Simulation summary

cubic V3Si (100)/tetragonal CsAuCl3 (001) interface
functional: r2SCAN+rVV10 with HSE06 band edges
remark: this method failed a lab check: a barrier's change between two metals on one substrate
n-type Schottky barrier: 0.50 eV
p-type Schottky barrier: 0.34 eV